crystal	system	method	remark	ε(+1/0) − E_VBM, Si0.25Ge0.75 [eV]	ε(0/-1) − E_VBM, Si0.25Ge0.75 [eV]
interstitial H near the interface of SiO2 on relaxed Si0.25Ge0.75(001)	8.6 Å into the Si0.25Ge0.75 from interface 1, bonded to 1 Ge + 1 Si at charge +1, bonded to 1 Si at charge -1	HISS	one site in one model; a metastable level in HSE06; the same calculation in HSE06 missed its lab check	0.80	0.34